First-principles data

| crystal | system | functional | ionization energy [eV] |
|---|---|---|---|
| ZrS$_2$ | two-dimensional crystal, uniaxial strain of -1.5% parallel to the shortest primitive vector | DFT-LDA | 6.39 |